Simulation summary

[RPBE+D3] Mg4SnGeSi2N8 (P1, #1): electron effective mass = 0.30 electron masses
[vdW-DF-cx] Ge4SnSiN8 (Pm, #6): electron effective mass = 0.26 electron masses